DFT results

Task: estimate the GGA-PBEsol result for Bi1 Br1 Mg1 S2 [C2/m].
Answer: arithmetic mean of the Voigt and Reuss shear moduli 25.74 GPa, Hill-averaged Young's modulus 64.52 GPa, Poisson's ratio from the Hill-averaged bulk and shear moduli 0.253, isotropic aggregate V_P 3.797 km s⁻¹, shear sound speed (polycrystalline) 2.183 km s⁻¹ and Debye temperature Θ_D from the average sound velocity 253.1 K

Task: estimate the MACE-MPA-0 (machine-learned potential) result for Y3HfZn4 [P4/mmm].
Answer: B_0 58 GPa